When dissolved Cd in Ni3Si (Pm-3m) (rich limits set by the pure elements or spontaneous vacancies, ignoring other compounds) is calculated with r²SCAN (remark: this method missed its lab check; this route is in doubt), the equilibrium activation energy for diffusion by the Ni vacancy mechanism, relative to its most stable site (Ni-rich limit) is 3.56 eV and the equilibrium E_a for Ni-vacancy-assisted diffusion from the ground-state site, Si-rich is 1.82 eV.